First-principles data

Calculations on Bi at the Σ5 (310)[001] symmetric tilt grain boundary in bcc Mo (substituting for Mo 1.2 Å from the boundary plane, one solute atom per 0.78 nm²) with r²SCAN (remark: this method missed its lab check) yield a segregation energy from substitutional solution in bulk molybdenum (negative when the solute is bound) of -0.92 eV.